Calculated properties

ScZrCd₆ in P6̄m2, no. 187 was studied in DFT (r2SCAN), where its average Bader volume of Sc equals 12.9 Å^3, its average Bader volume of Zr equals 17.4 Å^3 and its average Bader volume of Cd equals 22.9 Å^3.